Calculations on GaIn3As4 (R3m) with r2SCAN+D4 (remark: doubtful: it includes the strain energy of another functional's geometry) yield a ΔEf of -0.4 eV atom⁻¹.